Computed values

PtTi4Al5 [P4/m], fixed PtNi4Al5 cell / PBEsol / mean distance to the nearest neighbour: 2.486 Å / mean distance from the Ti site to its 8 nearest neighbours: 2.534 Å
cubic TiS2 [Fd-3m], +2% biaxial strain in the (110) plane, other dimensions held / r2SCAN / mean distance to the nearest neighbour: 2.440 Å / shortest distance from Ti to its first shell of neighbours: 2.435 Å / longest distance from Ti to its first shell of neighbours: 2.448 Å
LiNbO3-type ZnSnO3, [1-100] axis strained by +3.6%, remaining dimensions unchanged / HSE06 / mean distance to the nearest neighbour: 2.030 Å / shortest distance from Sn to its first shell of neighbours: 2.045 Å / longest distance from Sn to its first shell of neighbours: 2.139 Å
Fe2Al3 [P-3m1], fixed Fe2Ga3 cell / PBEsol / mean distance to the nearest neighbour: 2.385 Å / mean distance from the Al site to its first shell of neighbours: 2.650 Å
Ru4Ni5 [I4/mmm], on the lattice of Ru4Ir5 / r2SCAN / mean distance to the nearest neighbour: 2.652 Å / mean distance from the Ni site to its 12 nearest neighbours: 2.708 Å
Cs2KHS2O8 [C2/m], fixed Cs2KHSe2O8 cell / HSE06 / mean distance to the nearest neighbour: 1.749 Å / mean distance from the S site to its 4 nearest neighbours: 1.483 Å
CuInTe2 [I-42d], [001] axis strained by -2.25%, remaining dimensions unchanged / HSE06 / mean distance to the nearest neighbour: 2.639 Å / shortest distance from In to its first shell of neighbours: 2.795 Å / longest distance from In to its first shell of neighbours: 2.795 Å
Nb4V2Mo3 [P-3m1], +2% biaxial strain in the (0001) plane, other dimensions held / r2SCAN / mean distance to the nearest neighbour: 2.675 Å / shortest distance from Nb to its first shell of neighbours: 2.689 Å / longest distance from Nb to its first shell of neighbours: 2.845 Å
ZrTiPt10P2 [I4/mmm], on the lattice of TiAlPt10P2 / r2SCAN / mean distance to the nearest neighbour: 2.530 Å / mean distance from the Zr site to its 12 nearest neighbours: 2.802 Å
ZrTiN2 [C2], ε_biax = -4.5% in the (010) plane, all other strains zero / r2SCAN / mean distance to the nearest neighbour: 2.084 Å / shortest distance from Ti to its first shell of neighbours: 2.043 Å / longest distance from Ti to its first shell of neighbours: 2.209 Å
BaMg6Ag4 [P-6m2], under +2.25% shear between [11-20] and [0001] / r2SCAN / mean distance to the nearest neighbour: 2.872 Å / shortest distance from Ag to its first shell of neighbours: 2.738 Å / longest distance from Ag to its first shell of neighbours: 2.958 Å
MnPd8 [I4/mmm], ε_biax = -1.5% in the (110) plane, all other strains zero / r2SCAN / mean distance to the nearest neighbour: 2.707 Å / shortest distance from Pd to its first shell of neighbours: 2.700 Å / longest distance from Pd to its first shell of neighbours: 2.779 Å
Fe2AlB2 MAB phase, spin spiral, turn angle 120° / PBEsol / mean distance to the nearest neighbour: 1.996 Å
SnCd3Se4 [I4/mmm], fixed SnGe3Se4 cell / r2SCAN / mean distance to the nearest neighbour: 2.836 Å / mean distance from the Cd site to its 6 nearest neighbours: 2.857 Å
CdS2O7 [P-1], on the lattice of MgS2O7 / PBEsol / mean distance to the nearest neighbour: 1.543 Å / mean distance from the Cd site to its 6 nearest neighbours: 2.222 Å
CaIrSn2 [Cmcm], under +3% shear between [010] and [001] / r2SCAN / mean distance to the nearest neighbour: 2.805 Å / shortest distance from Ir to its first shell of neighbours: 2.721 Å / longest distance from Ir to its first shell of neighbours: 3.229 Å
Y3GaAl3P7 [R3m], fixed In3GaAl3P7 cell / HSE06 / mean distance to the nearest neighbour: 2.384 Å / mean distance from the Y site to its 4 nearest neighbours: 2.582 Å
Rb2AgBiBr6 [Fm-3m], [111] axis strained by +2%, remaining dimensions unchanged / r2SCAN / mean distance to the nearest neighbour: 3.056 Å / shortest distance from Ag to its first shell of neighbours: 2.818 Å / longest distance from Ag to its first shell of neighbours: 2.818 Å
layered perovskite Sr2VO4, ε_biax = +1.5% in the (001) plane, all other strains zero / r2SCAN / mean distance to the nearest neighbour: 2.117 Å / shortest distance from Sr to its first shell of neighbours: 2.524 Å / longest distance from Sr to its first shell of neighbours: 2.730 Å
Ca3La6BC2Ga3 [C2/m], fixed Ca3La6BC2Sn3 cell / r2SCAN / mean distance to the nearest neighbour: 2.722 Å / mean distance from the Ga site to its 12 nearest neighbours: 3.678 Å
LiO2Br [Cmcm], fixed LiO2Cl cell / rev-vdW-DF2 / mean distance to the nearest neighbour: 1.804 Å / mean distance from the Br site to its 2 nearest neighbours: 1.749 Å
α-Na2UO4, under +4.5% shear between [010] and [100] / r2SCAN / mean distance to the nearest neighbour: 2.118 Å / shortest distance from U to its first shell of neighbours: 1.909 Å / longest distance from U to its first shell of neighbours: 1.928 Å
LaIr2SnSi [I4mm], fixed LaIr2GeSi cell / r2SCAN / mean distance to the nearest neighbour: 2.558 Å / mean distance from the Sn site to its 5 nearest neighbours: 2.608 Å
ZrNi6Zn [P-6m2], fixed TiNi6Zn cell / PBEsol / mean distance to the nearest neighbour: 2.444 Å / mean distance from the Zr site to its 12 nearest neighbours: 2.529 Å